Computed values

BLYP predicts that MgCd2Zn2S5 [Imm2] has a direction-averaged hole mass m_h (harmonic mean) of 0.466 m0, a Voigt–Reuss–Hill shear modulus of 21.96 GPa, a Hill Young's modulus E_H of 57.67 GPa, a VRH Poisson's ratio of 0.313 and a longitudinal wave velocity of the polycrystalline aggregate of 4.696 km s⁻¹.
PET-OMat-S (machine-learned potential) gives HgSnBiAs [I212121, #24] a volume of 34.6 Å^3/atom.